DFT results

CrRu2Ga in Fm-3m, on the lattice of CrMn2Ga | r²SCAN-L | density of states within about 0.2 eV of the Fermi energy 1.106 states/eV per atom | mean magnitude of the group velocity on the Fermi surface 1.767 10⁵ m/s | spin polarization near E$_{F}$ 75.11 % | max. atomic spin moment m$_{s}$ 1.653 Bohr magnetons
NiAlP in F$\bar{4}$3m, No. 216 | WC | density of states within about 0.2 eV of the Fermi energy 0.185 states/eV per atom | mean magnitude of the group velocity on the Fermi surface 4.880 10⁵ m/s
RhNi2Zn3 in P4/mmm | r2SCAN | density of states within about 0.2 eV of the Fermi energy 0.331 states/eV per atom
BaRu2C2 in I4/mmm | HSE06 | density of states within about 0.2 eV of the Fermi energy 0.250 states/eV per atom | Hill-averaged shear modulus G$_{H}$ 60.43 GPa | E$_{VRH}$ 154.4 GPa | C$_{11}$ 281.6 GPa | C$_{12}$ 121.4 GPa | C$_{13}$ 43.30 GPa
Ba$_{4}$ZnCd in Cmmm, No. 65 | HSE06 | density of states within about 0.2 eV of the Fermi energy 0.880 states/eV per atom | Hill-averaged shear modulus G$_{H}$ 9.71 GPa | E$_{VRH}$ 23.64 GPa | isotropic Poisson ratio (VRH) 0.217 | longitudinal wave speed c$_{L}$ in a polycrystal 2.494 km s⁻¹ | transverse acoustic velocity v$_{T}$ in polycrystalline form 1.499 km s⁻¹
C54 NbSi$_{2}$ in Fddd, No. 70 | PBEsol | density of states within about 0.2 eV of the Fermi energy 0.330 states/eV per atom
Sc$_{3}$GeTe$_{2}$ in Immm, No. 71, lattice fixed to that of Sc$_{3}$SiTe$_{2}$ | PBEsol | density of states within about 0.2 eV of the Fermi energy 0.391 states/eV per atom
TiTaNbRu$_{3}$ in P4mm, No. 99 | r²SCAN+rVV10 | density of states within about 0.2 eV of the Fermi energy 0.723 states/eV per atom